Calculated properties

RPBE//rev-vdW-DF2 predicts that the reaction MoH(Cp)* → MoH* + (Cp)* on Si-terminated Mo5Si3(110) (remark: this method puts whole depositions too far uphill) has a Δ$_r$E for separately adsorbed species of 2.55 eV.